compound & case & functional & maximum local spin moment [μB] & strain energy [meV per atom] & uniaxial normal stress (compression negative) [GPa] & experimental value \\
\hline
alpha-iron(II) sulfate & uniaxially strained by -1.2% along [100] & PBE & 3.347 & 0.466 & -1.205 & unstrained FeSO4 (CrVO4 type, Cmcm): ordered moment = 4.1 μB (for Fe) \\